Simulation summary

CaMgTaN3(100) surface (#11), 11.5 Å thin film; HSE06 hybrid DFT; mean distance to the nearest neighbour 2.072 Å; distance between the film's outermost nuclei 10.51 Å; shortest distance between two atoms 1.821 Å
Mg3BN3(0001) surface (#176), 6.7 Å thin film; HSE06 hybrid DFT; mean distance to the nearest neighbour 1.747 Å; distance between the film's outermost nuclei 4.755 Å; shortest distance between two atoms 1.502 Å